Calculated properties

HSE06 hybrid DFT run on N dangling bond (backed by three Ga) with S in place of the N near the interface of Al2SiO5 on GaN(0001), depth 1.2 Å in the GaN, N-polar (000-1) face against Al2SiO5, interface 2 (remark: one site in one model; not checked against measurements) finished: passivation reaction energy (negative if exothermic) exchanging atoms with orthorhombic S8 and N2 molecules (Fermi level at mid-gap of GaN) = -1.81 eV